BaCaTi2O6 [P4/mmm] / r2SCANh (remark: without LO-TO splitting) / highest-frequency Γ mode without LO–TO splitting 793 cm^-1
ordered MgSe0.75S0.25 [R3m] / HSE06 / computed minimum direct energy gap 3.63 eV / computed Eg^SOC 3.49 eV / density 2.98 g cm⁻³ / energy relative to competing phases 18 meV per atom
ordered AgIn0.5Ga0.5Se2 [I-4] / HSE06 with spin-orbit coupling where it matters, at 300 K / n-type DOS effective mass md* at the HSE06 level 0.11 m_e
Ge(TeO3)2 [P2_1/c] / r2SCAN / largest principal value of the r2SCAN BTE lattice thermal conductivity tensor at 300 K 11.24 W/(m K)